Computed values

Within binary-encounter-Bethe (BEB) theory on Hartree-Fock orbitals with an ωB97M-V threshold, gaseous SiMe(OEt)2 (name: diethoxo(methyl)silicon) (remark: not checked against measurements) is found to have a peak electron-impact TICS of 19.1 Å² and a peak position of the electron-impact ionization cross section of 78 eV.